{"compound": "Nb2Mo3Si10", "space_group": "Fmmm, #69", "method": "HISS", "electronic density of states near the Fermi level (within about 0.4 eV) [states/eV per atom]": 0.186}
{"compound": "Mg2Au3Ag4", "space_group": "C2/m, #12", "system": "neutral interstitial Mg, 36-atom cell, from the pure elements", "method": "r2SCAN", "remark": "doubtful: a label or description may not fit the structure that was computed", "E_f [eV]": 1.75}